r2SCAN gives neutral V$_{Al}$ (site 1 of 3) in GaAlN$_2$ in P3m1 (48-site supercell, all Δμ = 0 relative to the elemental phases) a formation energy E$_f$ of 9.06 eV.